compound, space group, case, theory, remark, result
β-Ga2O3, C2/m, "Li on Ga's site next to interstitial H, charge -1, at a 4-fold site of Ga, Cs symmetry, local vibrational mode: the highest of 2, mainly a stretch of O-H", r2SCAN, -, anharmonic fundamental wavenumber (along this mode alone) 3491 cm-1; anharmonic first-overtone wavenumber 6801 cm-1; anharmonic fundamental wavenumber (with D in place of H) 2576 cm-1; anharmonic H/D wavenumber ratio 1.355; anharmonic change of the wavenumber (from the harmonic one) -4.8 %
the reaction CCCCC* → CCC* + C2* on Si-terminated TaSi2(10-12), -, -, optB88-vdW//rev-vdW-DF2, not checked against measurements; the surface itself rearranges, reaction energy (each species adsorbed separately) -0.38 eV
reaction Ti(N(CH3)2)2* → Ti(N(CH3)2)* + N(CH3)2* on Al-terminated Al3Ti(110), -, -, r2SCAN+rVV10//rev-vdW-DF2, the same calculation in rev-vdW-DF2 missed its lab check; may include the slab's own magnetism, activation barrier from the adsorbed reactant 1.13 eV
Si, Fd-3m, "recoiling Si atom, bonded to 4 Si, 144-atom cell at 0 K, kicked along [0.29 0 -1], 44° from pointing at a bonded neighbour, on a line that passes 1.4 Å from the Si atom 4.3 Å ahead, one trajectory after a recoil of 24.8 eV", RPBE on r2SCAN geometries, not checked against measurements, potential energy over the perfect crystal's (at the trajectory's highest frame) 17.81 eV
ZrO₂ glass, -, "one Ar atom, closest guest–host pair Ar···O at 2.45 Å, in one cell's bottleneck, bounded by a ring of 5 Zr plus 5 O and centred 1.75 Å from the nearest atom of the glass without the guest", transition-state theory on r2SCAN+rVV10, not checked against measurements; a learned potential made the glass; bonds of the glass change; a lower path may be missing; uncertain by an order of magnitude or more; a real film may be far more permeable, "log10 of the permeability in mol/(m s Pa) (that cell's, dilute gas, 25 °C) -104.1; log10 of the permeability in mol/(m s Pa) (that cell's, dilute gas, 200 °C) -71.0; log10 of the permeability in mol/(m s Pa) (that cell's, dilute gas, 400 °C) -54.2"
CaIrSi₃, "I4mm, No. 107", r2SCAN-optimized geometry, LAK + Boltzmann transport with a constant mean free path, the same calculation in r2SCAN missed its lab check, ordinary weak-field Hall coefficient at 295 K (negative if electron-like) (field along a) 3.23 ×10⁻¹⁰ m³/C; ordinary weak-field Hall coefficient at 295 K (negative if electron-like) (field along c) -0.601 ×10⁻¹⁰ m³/C; ordinary weak-field Hall coefficient at 295 K (negative if electron-like) (averaged over directions) 1.95 ×10⁻¹⁰ m³/C
amorphous Si₃N₄ surface bearing 4.3 fluorine atoms and 4.3 NH groups per square nanometer, -, "etch step (*N)2SiF2 + HF(g) + H2O(g) → (*N)SiF3 + *NH + H2O(g) (HF breaking the Si-N back bond, with H2O as the proton's relay; once the site has reacted with 1 HF), Si site, starting coordination 2 F (1.58, 1.58 Å) + 2 N (1.72, 1.74 Å), rupture of the 1.72 Å bond, lateral cell area 1.16 nm²", rev-vdW-DF2//r2SCAN+rVV10, "r2SCAN+rVV10 missed its lab check on barriers; its edge-sharing tetrahedra may be unusually reactive; one patch of a glass that a learned potential made; one site of one small amorphous model; the saddle covers only part of the step; the surface is metastable, as it has a lower form", activation barrier (from the adsorbed state) 1.15 eV; transition-state energy (relative to the separated reactants) 0.03 eV; reverse barrier (from the adsorbed products) 1.39 eV
theta-TaN, P-6m2, Sb on Ta's site, PBEsol, a doubtful electronic state; not checked against measurements, change in formation energy at a hydrostatic volume change of -1.5% 155 meV; change in formation energy at a hydrostatic volume change of +1.5% -159 meV; change in formation energy at -2% biaxial strain in the (001) plane 141 meV; change in formation energy at +2% biaxial strain in the (001) plane -214 meV; change in formation energy at -1% strain under uniaxial stress along [100] 29 meV; change in formation energy at +1% strain under uniaxial stress along [100] -33 meV